{"formula": "PbSr2Ba2GeS8", "sg": "Pm, no. 6", "xc": "DFT (PBEsol)", "remark": "doubtful", "reciprocal of the direction-averaged inverse hole effective mass [m_e]": 0.423}
{"formula": "Rb2K2OBr2", "sg": "I4/mmm", "xc": "DFT (PBEsol)", "remark": "doubtful", "reciprocal of the direction-averaged inverse hole effective mass [m_e]": 1.488}
{"formula": "MoWSnS6", "sg": "Cm, no. 8", "case": "two-dimensional crystal, 2 monolayers", "xc": "r²SCAN+D3(BJ)", "reciprocal of the direction-averaged inverse hole effective mass [m_e]": 0.716}
{"formula": "CoLaPoO6", "sg": "P312, no. 149", "xc": "PBEsol+SOC", "remark": "doubtful", "reciprocal of the direction-averaged inverse hole effective mass [m_e]": 2.834}